First-principles data

Crystal & Case & Theory & Remark & SD over atoms of the Zn 1s chemical shift (initial state) [eV] & Lowest initial-state Zn 1s core-level shift (CLS) with respect to the mean binding energy [eV] & Largest positive deviation of the initial-state Zn 1s core-electron binding energy (CEBE) from its mean over the atoms [eV] \\
\hline
a-InGaZnO4 (low density, 5.53 g/cc) & 24 Zn atoms, quenched sample no. 7, free of defects & r²SCAN & not checked against measurements; a learned potential made the glass & 0.27 & -0.43 & 0.51 \\